Mg3Cd3S4Se2 (space group P3m1), under biaxial strain of -3% in the (0001) plane by GAM => cell volume per atom 25.4 Å³ per atom